First-principles data

the decomposition of CH3CH(CH3)OH* into CH3CH(CH2)OH* and H* over Rh(111) with MeCp preadsorbed at 1.9 × 10¹⁴ cm⁻² (surface cell area 1.57 nm²) was studied in optB88-vdW//rev-vdW-DF2 (remark: the same calculation in rev-vdW-DF2 missed its lab check on clean surfaces' barriers; it binds differently on the clean surface; the clean surface's cell may differ in width), where its difference in gas-referenced transition-state energy between the covered and clean surfaces (covered − clean) equals 0.12 eV.